Computed values

crystal  space group  method  result
Ba2AuN  No. 166  r2SCAN+rVV10  rms atomic displacement of barium per Cartesian direction at 298 K 0.132 Å; rms atomic displacement of gold per Cartesian direction at 298 K 0.229 Å; rms atomic displacement of nitrogen per Cartesian direction at 298 K 0.146 Å
Li2ZnCl4  Pnma  r²SCAN  rms atomic displacement of lithium per Cartesian direction at 298 K 0.189 Å; rms atomic displacement of zinc per Cartesian direction at 298 K 0.136 Å; rms atomic displacement of chlorine per Cartesian direction at 298 K 0.139 Å
CuAlP2Se6  R3  r2SCAN+rVV10  rms atomic displacement of copper per Cartesian direction at 298 K 0.170 Å; rms atomic displacement of aluminum per Cartesian direction at 298 K 0.117 Å; rms atomic displacement of phosphorus per Cartesian direction at 298 K 0.104 Å; rms atomic displacement of selenium per Cartesian direction at 298 K 0.117 Å
Sr2CaPtO6  No. 14  r²SCAN  rms atomic displacement of strontium per Cartesian direction at 298 K 0.095 Å; rms atomic displacement of calcium per Cartesian direction at 298 K 0.073 Å; rms atomic displacement of platinum per Cartesian direction at 298 K 0.058 Å; rms atomic displacement of oxygen per Cartesian direction at 298 K 0.097 Å
Heusler Ni2MnSn  No. 225  r²SCAN  rms atomic displacement of nickel per Cartesian direction at 298 K 0.112 Å; rms atomic displacement of manganese per Cartesian direction at 298 K 0.089 Å; rms atomic displacement of tin per Cartesian direction at 298 K 0.093 Å
Cs2SeCl6  Fm-3m  r2SCAN+rVV10  rms atomic displacement of cesium per Cartesian direction at 298 K 0.155 Å; rms atomic displacement of selenium per Cartesian direction at 298 K 0.128 Å; rms atomic displacement of chlorine per Cartesian direction at 298 K 0.154 Å
CrSnSbO6  No. 102  r2SCAN+U  rms atomic displacement of chromium per Cartesian direction at 298 K 0.052 Å; rms atomic displacement of tin per Cartesian direction at 298 K 0.052 Å; rms atomic displacement of antimony per Cartesian direction at 298 K 0.049 Å; rms atomic displacement of oxygen per Cartesian direction at 298 K 0.070 Å
BaAuS6  No. 2  r2SCAN+rVV10  rms atomic displacement of barium per Cartesian direction at 298 K 0.148 Å; rms atomic displacement of gold per Cartesian direction at 298 K 0.113 Å; rms atomic displacement of sulfur per Cartesian direction at 298 K 0.132 Å
KTe3O6F  R-3  r²SCAN  rms atomic displacement of potassium per Cartesian direction at 298 K 0.152 Å; rms atomic displacement of tellurium per Cartesian direction at 298 K 0.109 Å; rms atomic displacement of oxygen per Cartesian direction at 298 K 0.138 Å; rms atomic displacement of fluorine per Cartesian direction at 298 K 0.156 Å
double perovskite tricalcium tungstate  -  r²SCAN  rms atomic displacement of calcium per Cartesian direction at 298 K 0.087 Å; rms atomic displacement of tungsten per Cartesian direction at 298 K 0.060 Å; rms atomic displacement of oxygen per Cartesian direction at 298 K 0.092 Å
CaPd3In2  No. 194  r²SCAN  rms atomic displacement of calcium per Cartesian direction at 298 K 0.097 Å; rms atomic displacement of palladium per Cartesian direction at 298 K 0.098 Å; rms atomic displacement of indium per Cartesian direction at 298 K 0.093 Å
AlPSe  No. 12  r2SCAN+rVV10  rms atomic displacement of aluminum per Cartesian direction at 298 K 0.123 Å; rms atomic displacement of phosphorus per Cartesian direction at 298 K 0.132 Å; rms atomic displacement of selenium per Cartesian direction at 298 K 0.123 Å
TiSnO4  I41md  r²SCAN  rms atomic displacement of titanium per Cartesian direction at 298 K 0.085 Å; rms atomic displacement of tin per Cartesian direction at 298 K 0.058 Å; rms atomic displacement of oxygen per Cartesian direction at 298 K 0.073 Å
Cr  Im-3m  r²SCAN  rms atomic displacement of chromium per Cartesian direction at 298 K 0.059 Å
CrNbN  P4/nmm  r²SCAN  rms atomic displacement of chromium per Cartesian direction at 298 K 0.055 Å; rms atomic displacement of niobium per Cartesian direction at 298 K 0.051 Å; rms atomic displacement of nitrogen per Cartesian direction at 298 K 0.059 Å
BaO2  Pnma  r²SCAN  rms atomic displacement of barium per Cartesian direction at 298 K 0.091 Å; rms atomic displacement of oxygen per Cartesian direction at 298 K 0.114 Å
AuCr2Se4  No. 227  r²SCAN  rms atomic displacement of gold per Cartesian direction at 298 K 0.115 Å; rms atomic displacement of chromium per Cartesian direction at 298 K 0.095 Å; rms atomic displacement of selenium per Cartesian direction at 298 K 0.095 Å
scandium oxide bromide (ScOBr)  No. 59  r2SCAN+rVV10  rms atomic displacement of scandium per Cartesian direction at 298 K 0.083 Å; rms atomic displacement of oxygen per Cartesian direction at 298 K 0.087 Å; rms atomic displacement of bromine per Cartesian direction at 298 K 0.143 Å
Ag6SiO4(SO4)  No. 141  r²SCAN  rms atomic displacement of silver per Cartesian direction at 298 K 0.113 Å; rms atomic displacement of silicon per Cartesian direction at 298 K 0.085 Å; rms atomic displacement of sulfur per Cartesian direction at 298 K 0.091 Å; rms atomic displacement of oxygen per Cartesian direction at 298 K 0.117 Å
CrB-type scandium monosilicide  No. 63  r²SCAN  rms atomic displacement of scandium per Cartesian direction at 298 K 0.071 Å; rms atomic displacement of silicon per Cartesian direction at 298 K 0.072 Å
α-anhydrous magnesium sulfate  -  r²SCAN  rms atomic displacement of magnesium per Cartesian direction at 298 K 0.082 Å; rms atomic displacement of sulfur per Cartesian direction at 298 K 0.066 Å; rms atomic displacement of oxygen per Cartesian direction at 298 K 0.087 Å
IrGeP  No. 31  r²SCAN  rms atomic displacement of iridium per Cartesian direction at 298 K 0.050 Å; rms atomic displacement of germanium per Cartesian direction at 298 K 0.062 Å; rms atomic displacement of phosphorus per Cartesian direction at 298 K 0.059 Å
CsLuSe2  R-3m  r2SCAN+rVV10  rms atomic displacement of cesium per Cartesian direction at 298 K 0.130 Å; rms atomic displacement of lutetium per Cartesian direction at 298 K 0.091 Å; rms atomic displacement of selenium per Cartesian direction at 298 K 0.094 Å
delta′-strontium metasilicate  -  r²SCAN  rms atomic displacement of strontium per Cartesian direction at 298 K 0.086 Å; rms atomic displacement of silicon per Cartesian direction at 298 K 0.071 Å; rms atomic displacement of oxygen per Cartesian direction at 298 K 0.096 Å
BaMg(SO4)2  No. 148  r²SCAN  rms atomic displacement of barium per Cartesian direction at 298 K 0.098 Å; rms atomic displacement of magnesium per Cartesian direction at 298 K 0.085 Å; rms atomic displacement of sulfur per Cartesian direction at 298 K 0.077 Å; rms atomic displacement of oxygen per Cartesian direction at 298 K 0.101 Å
BaP2O6  P21/c  r²SCAN  rms atomic displacement of barium per Cartesian direction at 298 K 0.099 Å; rms atomic displacement of phosphorus per Cartesian direction at 298 K 0.087 Å; rms atomic displacement of oxygen per Cartesian direction at 298 K 0.115 Å
BaEr2Se4  No. 62  r2SCAN+rVV10  rms atomic displacement of barium per Cartesian direction at 298 K 0.096 Å; rms atomic displacement of erbium per Cartesian direction at 298 K 0.089 Å; rms atomic displacement of selenium per Cartesian direction at 298 K 0.091 Å
Na2S5  Pnma  r²SCAN  rms atomic displacement of sodium per Cartesian direction at 298 K 0.166 Å; rms atomic displacement of sulfur per Cartesian direction at 298 K 0.150 Å
TlAlF4  C2/c  r²SCAN  rms atomic displacement of thallium per Cartesian direction at 298 K 0.168 Å; rms atomic displacement of aluminum per Cartesian direction at 298 K 0.078 Å; rms atomic displacement of fluorine per Cartesian direction at 298 K 0.118 Å
Fe3(BO3)F3  No. 176  r2SCAN+U  rms atomic displacement of iron per Cartesian direction at 298 K 0.083 Å; rms atomic displacement of boron per Cartesian direction at 298 K 0.075 Å; rms atomic displacement of oxygen per Cartesian direction at 298 K 0.086 Å; rms atomic displacement of fluorine per Cartesian direction at 298 K 0.105 Å
Mg5In2  Ibam  r²SCAN  rms atomic displacement of magnesium per Cartesian direction at 298 K 0.133 Å; rms atomic displacement of indium per Cartesian direction at 298 K 0.115 Å
LiDyO2  No. 62  r²SCAN  rms atomic displacement of lithium per Cartesian direction at 298 K 0.115 Å; rms atomic displacement of dysprosium per Cartesian direction at 298 K 0.066 Å; rms atomic displacement of oxygen per Cartesian direction at 298 K 0.078 Å